With HSE06 on r2SCAN geometries, we obtain for an O atom (bonded to 1 Ga and 2 Zn; to 1 Ga and 3 Zn without the defect; 3.49 Å from the defect) at interstitial H (charge -1; as a hydroxyl; nearest metals Ga at 2.2 Å, Zn at 2.4 Å, In at 2.7 Å, Ga at 2.8 Å and Zn at 2.9 Å) in amorphous InGaZnO4 of low density (5.53 g/cm³) (remark: such values missed their lab check; a learned potential made the glass; metals trap two of the electrons, and in HSE06 such forms are almost never as stable as charge +1; includes a lasting rearrangement of the glass; the sign means little, as η is near 1) a ¹⁷O NMR quadrupolar coupling parameter C_Q of 4.71 MHz.